| formula | symmetry | case | method | result |
|---|---|---|---|---|
| In4CuAg3Te8 | P-4, tetragonal | temp. 300 K | r2SCAN+rVV10 | cubic forces at classical thermal displacements percent of harmonic 24; four phonon percent of heat carrying phonons scattering 25; tunnelling percent of conductivity 7 |
| lithium gadolinium tetraphosphate | C2/c, monoclinic | temp. 600 K | r2SCAN meta-GGA | cubic forces at classical thermal displacements percent of harmonic 18; four phonon percent of heat carrying phonons scattering 26; tunnelling percent of conductivity 32 |
| Dy3GaS6 | Cmc21 | at 300 K | r2SCAN meta-GGA | cubic forces at classical thermal displacements percent of harmonic 18; four phonon percent of heat carrying phonons scattering 5; tunnelling percent of conductivity 6 |
| Y3K4SbSe8 | R-3m, rhombohedral | temp. 300 K | r2SCAN+rVV10 | cubic forces at classical thermal displacements percent of harmonic 19; four phonon percent of heat carrying phonons scattering 11 |